crystal & case & theory & remark & (+1/0) charge transition level above the Ge VBM [eV] \\
\hline
missing O atom near the interface of a GeO$_2$ film on Ge(111) & 3.0 Å deep in the a-GeO$_2$ layer measured from interface 1, bonded to 2 Ge & DFT (r2SCAN) & one site in one model; one charge is only metastable; the same calculation in HSE06 missed its lab check & -1.93 \\